When the band of the N-H stretch of NH bonded to two Si (one mode per cell) at the reacting site after the step N-H* + B2H6 → N-B2H5* + H2 on β-Si₃N₄(0001) covered with NH₂ (6.0 nm⁻²) and NH (6.0 nm⁻²) (A_cell = 1.5 nm²) is calculated with PBEsol (remark: not checked against measurements; the product may have lower forms; rough, from few k-points), the infrared intensity (per cell, summed over both in-plane directions) is 35 km/mol.
When the reaction Ru(cymene)(chd)* → Ru(cyclo[C(CH(CH3)2)CHCHC(CH2)CHCH])(chd)* + H* on Ru(0001) precovered with 5.0 O per nm² (1.59 nm² cell, chd: 1,3-cyclohexadiene, cymene: p-cymene) is calculated with rev-vdW-DF2, the C-H distance in the transition state (breaking bond) is 1.44 Å, the magnitude of the transition state's imaginary frequency (rigid slab) is 853 cm-1, the net Bader charge on the adsorbate in the transition state is 0.06 e and the zero-point correction to the forward barrier is -0.19 eV.
When the band of the In-O stretch of O bonded to Al, Ga and In (mixed with the bend of OH bonded to Al and In; one mode per cell) at the reacting site before the step O-H* + O-AlMe2* → (O)2AlMe* + CH4 (earlier: AlMe3 monomer binds at O-H and loses Me as CH4) on amorphous InGaZnO4 with 6.9 OH per nm² (1.2 nm² cell) is calculated with r²SCAN+rVV10 (remark: one small patch, and a learned potential made the glass; noisy force constants; less sure, as it couples to atoms that were held), the share of the named motion in the band is 19 %.
We ran optB86b-vdW on a parallel bilayer of CdCl2 on SnSe2 sliding from AbC AbC to AbC BcA stacking (sites lettered from the bottom, anions in capitals, strained to a common lattice) (remark: not checked against measurements; sensitive to the choice of valence shells) and found that its interlayer binding energy (in AbC AbC stacking) is 16.71 meV/Å², its sliding barrier (out of AbC AbC stacking) is 15.47 meV per unit cell, its sliding barrier per area (out of AbC AbC stacking) is 1.220 meV/Å², its sliding barrier (out of AbC BcA stacking) is 11.48 meV per unit cell and its peak interlayer shear stress (out of AbC AbC stacking) is 264 MPa.